Calculated properties

Task: estimate the LAK ΔSCF on r²SCAN geometries result for an O atom (neighbours Ga at 1.94 Å (which has 5 O), In at 2.08 Å (5 O), In at 2.20 Å (6 O), In at 2.24 Å (6 O)) in amorphous phase of InGaZnO$_{4}$ (3 K/ps quench) (undefected host, quenched structure no. 4) (remark: not checked against measurements; a learned potential made the glass).
Answer: core-level O 1s binding-energy shift (relative to its element's mean in the defect-free film) 0.21 eV